DFT results

## SrHg5 (#12)
the RPA on formation and cohesion (on r2SCAN's orbitals) results
E_coh (RPA): 0.94 eV atom⁻¹
E_f (RPA): -0.357 eV atom⁻¹

## Sr2Ga2O5 (#61)
r²SCAN results
E_f: -2.60 eV atom⁻¹